Simulation summary

TiNbCo4Al2 in P-4m2, Zr substituting for Ti, 1 in 4
functional: HSE06 hybrid DFT
substitution energy: 0.40 eV